Calculated properties

* surface reaction MoOI4_ads → MoOI3_ads + I_ads on single-crystal Mo(321): rev-vdW-DF2 length of the breaking Mo-I bond in the transition state 3.28 Å, absolute value of the transition-state imaginary frequency, frozen slab 20 cm-1, net QTAIM charge on the adsorbate in the transition state -1.74 e, ΔZPE‡ (forward) 0.00 eV
* reaction MoI4* + Si* → MoI3* + SiI* on Si-terminated hexagonal MoSi2(10-11): rev-vdW-DF2 (remark: the surface itself rearranges; a lower path, on which other bonds change too, may exist) length of the breaking Mo-I bond in the transition state 3.62 Å, TS I···Si distance (bond formation) 3.12 Å, absolute value of the transition-state imaginary frequency, frozen slab 56 cm-1, net QTAIM charge on the adsorbate in the transition state -0.70 e, ΔZPE‡ (forward) -0.01 eV
* Mo(NH2)I* → Mo(NH2)* + I* on the Mo/N-terminated β-Mo2N(001) surface: rev-vdW-DF2 length of the breaking Mo-I bond in the transition state 3.69 Å, absolute value of the transition-state imaginary frequency, frozen slab 19 cm-1, net QTAIM charge on the adsorbate in the transition state -0.54 e, ΔZPE‡ (forward) -0.01 eV
* step MoI4* + H* → MoI3* + HI* on Mo3Si(110) with Si termination: rev-vdW-DF2 (remark: the barrier may be too low, as DFT didn't follow the whole path) length of the breaking Mo-I bond in the transition state 4.53 Å, TS I···H distance (bond formation) 1.65 Å, absolute value of the transition-state imaginary frequency, frozen slab 152 cm-1, net QTAIM charge on the adsorbate in the transition state -0.51 e, ΔZPE‡ (forward) -0.07 eV